With r²SCAN+U, we obtain for NaV$_{4}$O$_{10}$ [P$\bar{1}$] a formation energy of -2.36 eV atom⁻¹.
Calculations on SrAg2GeS4 [Pmn21] with r²SCAN+rVV10 yield a formation energy of -0.84 eV atom⁻¹.
Calculations on MgPd$_{4}$Ga$_{2}$ [Cc] with DFT (r2SCAN) yield a formation energy of -0.61 eV atom⁻¹.
Calculations on ZrPt$_{5}$Al [P4/mmm] with DFT (r2SCAN) yield a formation energy of -1.01 eV atom⁻¹.
With DFT (r2SCAN), we obtain for Sr2ScPt4Zn3 [P-4m2] a formation energy of -0.84 eV atom⁻¹.
With DFT (r2SCAN), we obtain for La$_{2}$Pt$_{4}$AgZn$_{3}$ [P$\bar{4}$m2] a formation energy of -0.81 eV atom⁻¹.
Calculations on Pb$_{4}$GeTeS$_{4}$ [R3m] with r²SCAN+rVV10 yield a formation energy of -0.52 eV atom⁻¹.
With DFT (r2SCAN), we obtain for Sr$_{3}$Pt$_{4}$In$_{2}$ [C2/m] a formation energy of -0.85 eV atom⁻¹.